{"compound": "In2Al2N3As", "space_group": "#6", "method": "PET-MAD-S 1.6 (machine-learned potential)", "volume [Å³ per atom]": 15.2}
{"compound": "AlSiSe", "space_group": "#166", "method": "r²SCAN+rVV10", "volume [Å³ per atom]": 23.4}
{"compound": "Mo-Al compound Mo3Al", "space_group": "#71", "method": "r²SCAN+SOC", "volume [Å³ per atom]": 15.4}
{"compound": "Ti-Mo compound Ti5Mo3", "space_group": "#229", "method": "r²SCAN+rVV10", "volume [Å³ per atom]": 15.9}